DD-r2SCAN gives a Se substitutional on O in m-hafnium dioxide (3-fold Hf-coordinated O site, mean distance 2.08 Å, total magnetic moment 0 μB for q = +2 and 1 μB for q = +1) (remark: it has rearranged away from the named sites; a lower electronic state was found; one charge is never the lowest (negative U); such values missed their lab check) an emission width at 0 K (electron capture at charge +2) of 0.61 eV.